When a free-standing 2D crystal of AlCl₃ (C2/m, monoclinic) (2 layers) is calculated with vdW-DF-cx, the cleaving energy is 0.27 J/m2. We ran PBE+D3(BJ) on a free-standing 2D crystal of ZrSeTe (P3m1, trigonal) (1 layer) and found that its cleaving energy is 0.49 J/m2. We ran MACE-MPA-0 (machine-learned potential) on a sheet of GeBiSbTe4 (R3m) (1 layer) (remark: doubtful: it includes the strain energy of another functional's geometry) and found that its cleaving energy is 0.09 J/m2. We ran PBE+D3(BJ) on a free-standing 2D crystal of ZrSSe (P-3m1, trigonal) (2 layers) and found that its cleaving energy is 0.42 J/m2.